First-principles data

TASK run on Si vacancy with added H near the interface of SiO2 on Si0.75Ge0.25(001) strained to Si, at a depth of 0.9 Å in the Si₀.₇₅Ge₀.₂₅ from interface 1 (remark: one site in one model; shallow levels aren't counted; the passivant doesn't stay bonded at the defect; the defect moves or rebonds away from this site; includes a wider rearrangement of the stack) finished: stable charge state at the VBM of Si₀.₇₅Ge₀.₂₅ = 0.00 e, favored charge state under n-type-limit conditions, E_F = E_C of Si₀.₇₅Ge₀.₂₅ = -1 e